Computed values

Formula & Space group & Case & Method & Result \\
\hline
GaFeY & P4/nmm, tetragonal & - & LDA & average DOS within approximately ±0.2 eV of the Fermi level 0.822 states/eV per atom \\
Cd2BeTe2Se & Cm, monoclinic & - & mBEEF & average electron effective mass 0.15 m_0 \\
LaAgGe2Al & I-4m2 & - & PET-OMat-S (machine-learned potential) & lowest Γ-point phonon frequency excluding acoustic modes (imaginary reported as negative) 53.93 cm-1 \\
Ga2Pt2ScIn & P-3m1, trigonal & - & r²SCAN-L & cell volume per atom 18 A^3/atom \\
NaLa2TlSe3S & C2/m & C2/m order with 50% unlike pairs & PBEsol & formation energy per atom -1.6 eV atom⁻¹ \\
Sn2Ti3N5 & C2/m, monoclinic & - & r2SCAN & calculated band-gap energy 0.0 eV \\
CuNi2Zr & I4/mmm, tetragonal & at the lattice parameters of ZrPd2Cu & MS0 & average DOS within approximately ±0.2 eV of the Fermi level 0.458 states/eV per atom; avg. Fermi velocity vF 4.238 10⁵ m/s; maximum spin magnetic moment on a single atom 0.000 μ_B \\
BaSrGeS4 & P21/m & -1.6% uniaxial strain along [100] & PBEsol & cell volume per atom 26 A^3/atom \\